Pt3Cd3Ga2 (Pmm2, no. 25); PBE; average DOS within approximately ±0.2 eV of the Fermi level: 0.332 states/eV per atom